At the r2SCAN meta-GGA level, interstitial F near the a-Al2O3/a-InGaZn4O7 interface (0.1 Å into the amorphous Al2O3 from interface 1, bonded to 1 Al + 1 Zn at charge +1, bonded to 2 Al at charge -1) (remark: one site in one model; shallow levels aren't counted; includes a wider rearrangement of the stack; the defect moves or rebonds away from this site) shows a stable charge state at the a-InGaZn4O7 VBM of 0.00 e and a charge state of lowest formation energy at the conduction band minimum of amorphous InGaZn4O7 of -1 e.